Computed values

amorphous InGaZnO4 (cooled at 270 K/ps), O atom (bonded to 1 In, 2 Ga and 1 Zn; 2.96 Å from the defect) at interstitial H (charge -1; as H on metal; nearest metals Zn at 1.7 Å, In at 2.0 Å, Zn at 2.1 Å, Ga at 2.7 Å and Ga at 3.4 Å) / LAK on r2SCAN geometries (remark: such values missed their lab check; a learned potential made the glass; usually not the lowest form at this charge) / nuclear quadrupole coupling constant C_Q of ¹⁷O: -3.10 MHz